First-principles data

Task: estimate the DFT-PBEsol result for Pd4CuSn (space group C2/m).
Answer: density of states within about 0.2 eV of the Fermi energy 0.426 states/eV per atom, shear modulus (VRH average) 40.25 GPa, E_VRH 112.3 GPa, Poisson's ratio (Voigt–Reuss–Hill average) 0.395, longitudinal wave speed c_L in a polycrystal 4.534 km s⁻¹ and transverse wave speed c_T in a polycrystalline solid 1.887 km s⁻¹

Q: What does DFT-HSE06 give for a film with its surfaces parallel to the (0001) planes of NbCo3 (about 14 Å thick)?
A: The density of states within about 0.2 eV of the Fermi energy is 0.318 states/eV per atom, the DOS spin polarization near E_F is -5.23 % and the largest on-site spin moment is 1.819 μB.

Q: What does HSEsol give for the (101) surface plane of Hf3Ru2Ir (space group P4/mmm, No. 123) (9.2 Å film)?
A: The density of states within about 0.2 eV of the Fermi energy is 0.338 states/eV per atom.

Task: estimate the DFT-PBEsol result for the (10-10) surface of Mg3Y2Cu (space group P63/mmc) (5.1 Å film) (remark: doubtful).
Answer: density of states within about 0.2 eV of the Fermi energy 1.112 states/eV per atom

Task: estimate the GAM result for a film with its surfaces parallel to the (110) planes of CaZnIn4 (about 13 Å thick (on the ordered crystal's own axes), with Sr for the outermost Ca) (remark: doubtful).
Answer: density of states within about 0.2 eV of the Fermi energy 0.458 states/eV per atom

Q: What does r2SCAN+rVV10 give for Ta5Cr (space group Cmmm, No. 65)?
A: The density of states within about 0.2 eV of the Fermi energy is 1.123 states/eV per atom.

Task: estimate the DFT (LDA) result for a film with its surfaces parallel to the (001) planes of HfTaSi (about 7 Å thick (on the ordered crystal's own axes)).
Answer: density of states within about 0.2 eV of the Fermi energy 0.564 states/eV per atom

Task: estimate the DFT-r2SCAN result for the (110) surface plane of LaCuIn2 (space group Cmcm, No. 63) (8.3 Å film).
Answer: density of states within about 0.2 eV of the Fermi energy 0.739 states/eV per atom

Task: estimate the DFT (LDA) result for the (10-10) surface plane of YbZnPb (space group P63mc, No. 186) (16.3 Å film).
Answer: density of states within about 0.2 eV of the Fermi energy 0.423 states/eV per atom

Q: What does DFT-HSE06 give for the (010) surface plane of AlSb (space group Cm, No. 8) (8.0 Å film) (remark: doubtful)?
A: The density of states within about 0.2 eV of the Fermi energy is 0.120 states/eV per atom.

Q: What does r2SCAN+D3(BJ)-ATM give for Ba2CuO4 (space group I4/mmm, No. 139)?
A: The density of states within about 0.2 eV of the Fermi energy is 0.419 states/eV per atom.

Task: estimate the TASK result for the (10-10) surface plane of ScIrGa (space group P-62m, No. 189) (6.1 Å film).
Answer: density of states within about 0.2 eV of the Fermi energy 0.543 states/eV per atom

Q: What does DFT-r2SCAN give for the (110) surface of NiAu3 (space group P4/mmm) (4.1 Å film)?
A: The density of states within about 0.2 eV of the Fermi energy is 0.486 states/eV per atom, the DOS spin polarization near E_F is -21.35 % and the largest on-site spin moment is 1.095 μB.

Q: What does DFT-PBEsol give for the (110) surface plane of YRhGe (space group Pnma, No. 62) (9.1 Å film) (remark: doubtful: the cells may differ in a second way, such as a distortion that only some of them made, so their differences needn't come from the stated change)?
A: The density of states within about 0.2 eV of the Fermi energy is 0.747 states/eV per atom.

Task: estimate the N12 result for the (100) surface plane of Ta5Co (space group C2/m, No. 12) (14.4 Å film).
Answer: density of states within about 0.2 eV of the Fermi energy 1.105 states/eV per atom

Task: estimate the DFT-PBEsol result for the (10-10) surface of Sc2MnRh3 (space group P-3m1) (11.5 Å film).
Answer: density of states within about 0.2 eV of the Fermi energy 0.552 states/eV per atom, DOS spin polarization near E_F 7.19 % and largest on-site spin moment 3.797 μB

Q: What does MS1 give for the (100) surface plane of TiCrN (space group P4/nmm, No. 129) (7.3 Å film) (remark: doubtful)?
A: The density of states within about 0.2 eV of the Fermi energy is 0.425 states/eV per atom, the DOS spin polarization near E_F is -7.65 % and the largest on-site spin moment is 2.359 μB.

Q: What does DFT-r2SCAN give for Zr2Ni2Sb (space group P4/mbm)?
A: The density of states within about 0.2 eV of the Fermi energy is 0.438 states/eV per atom.

Q: What does DFT-r2SCAN give for the (10-10) surface plane of Y2Fe3Al (space group P63/mmc, No. 194) (13.4 Å film)?
A: The density of states within about 0.2 eV of the Fermi energy is 0.984 states/eV per atom, the DOS spin polarization near E_F is -34.35 % and the largest on-site spin moment is 2.851 μB.

Task: estimate the DFT-PBEsol result for the (100) surface plane of AgIn (space group P21/m, No. 11) (13.0 Å film).
Answer: density of states within about 0.2 eV of the Fermi energy 0.354 states/eV per atom

Q: What does DFT (LDA) give for the (11-20) surface plane of InAu2SbBi2 (space group R3m, No. 160) (9.4 Å film) (remark: doubtful)?
A: The density of states within about 0.2 eV of the Fermi energy is 0.502 states/eV per atom.

Q: What does vdW-DF2 give for a two-dimensional crystal of Hf2ZrTaSe8 (space group Pm, No. 6) (1 layer)?
A: The density of states within about 0.2 eV of the Fermi energy is 0.332 states/eV per atom.

Task: estimate the DFT-r2SCAN result for the (10-10) surface plane of CaAs (space group P-62m, No. 189) (18.0 Å film).
Answer: density of states within about 0.2 eV of the Fermi energy 0.153 states/eV per atom

Task: estimate the DFT-r2SCAN result for the (100) surface plane of Au3Ag8 (space group C2/m, No. 12) (8.7 Å film) (remark: doubtful).
Answer: density of states within about 0.2 eV of the Fermi energy 0.274 states/eV per atom